DFT results

At the r2SCAN, from the Fermi surface level, BaZnGe in P6_3/mmc shows a ⟨ωp⟩ of 1.84 eV.
At the r2SCAN+rVV10, from the Fermi surface level, Co3Se4 (tricobalt tetraselenide) in C2/m shows a ⟨ωp⟩ of 0.84 eV.
At the r2SCAN, from the Fermi surface level, ZrZn in Pm-3m shows a ⟨ωp⟩ of 1.87 eV.